crystal  symmetry  case  method  density of states within about 0.2 eV of the Fermi level [states/eV per atom]
Ga4S3Te3  C2/m  on the lattice of Sb4S3Te3  r2SCAN  0.321